- additional palladium atom in the amorphous HfO$_2$ matrix, charge state q = 0, arithmetic mean over cells: HSE06 on r2SCAN geometries (remark: not checked against measurements; a learned potential made the glass; may be too low, as a lower state was found) barrier to migrate 10 Å from its lowest site 2.34 eV
- an extra Rh atom in organosilicate glass (SiCOH) with one methyl group to three Si, charge +1, mean over cells: DFT-r2SCAN (remark: not checked against measurements; the glass is a bond-switching model) barrier to migrate 10 Å from its lowest site 0.77 eV
- an extra Ni atom in amorphous HfAl2O5, charge 0, mean over cells: DFT-r2SCAN (remark: not checked against measurements; a learned potential made the glass) barrier to migrate 10 Å from its lowest site 1.99 eV
- an extra Co atom in amorphous Al3O3N, charge 0, mean over cells: DD-PBE0 on r2SCAN geometries (remark: not checked against measurements; a learned potential made the glass; a lower path may be missing; charge or spin leaves the guest in some cells; an electronic state is unsure) barrier to migrate 10 Å from its lowest site 1.86 eV
- interstitial Y in OSG (SiCOH) (a quarter of bridging linkages CH$_2$), charge state q = +1, arithmetic mean over cells: PBEsol on r2SCAN geometries (remark: not checked against measurements; the glass is a bond-switching model; a lower path may be missing) barrier to migrate 10 Å from its lowest site 2.93 eV
- additional rhodium atom in the amorphous TeO$_2$ matrix, charge state q = 0, arithmetic mean over cells: DD-PBE0 on r2SCAN geometries (remark: not checked against measurements; a learned potential made the glass; a lower path may be missing) barrier to migrate 10 Å from its lowest site 2.08 eV
- an extra Rh atom in amorphous SiOₓ with x = 1.75, charge 0, mean over cells: DFT-r2SCAN (remark: not checked against measurements; the glass is a bond-switching model) barrier to migrate 10 Å from its lowest site 2.09 eV
- additional silver atom in the amorphous Si$_4$O$_5$N$_2$ matrix, charge state q = +1, arithmetic mean over cells: PBEsol on r2SCAN geometries (remark: not checked against measurements; a learned potential made the glass) barrier to migrate 10 Å from its lowest site 1.05 eV
- Ir interstitial in hydrogenated amorphous silicon carbonitride (a-SiCN:H, 21 at.% H), charge state q = +1, arithmetic mean over cells: HSE06 on r2SCAN geometries (remark: not checked against measurements; the glass is a bond-switching model; a saddle is unconfirmed; the guest binds to a flaw of the glass in some cells; a lower path may be missing) barrier to migrate 10 Å from its lowest site 5.98 eV
- additional nickel atom in the amorphous HfSiO$_4$ matrix, charge state q = +1, arithmetic mean over cells: r2SCAN+rVV10 on r2SCAN geometries (remark: not checked against measurements; a learned potential made the glass) barrier to migrate 10 Å from its lowest site 1.08 eV
- an extra Nb atom in hydrogenated amorphous silicon nitride (SiN:H) with 20% H, charge 0, mean over cells: r2SCAN+rVV10 on r2SCAN geometries (remark: not checked against measurements; the glass is a bond-switching model; a lower path may be missing; charge or spin leaves the guest in some cells) barrier to migrate 10 Å from its lowest site 3.82 eV
- an extra Mo atom in amorphous GeS2, charge +1, mean over cells: DFT-r2SCAN (remark: not checked against measurements; a learned potential made the glass; the guest binds to a flaw of the glass in some cells; a lower path may be missing; charge or spin leaves the guest in some cells) barrier to migrate 10 Å from its lowest site 2.62 eV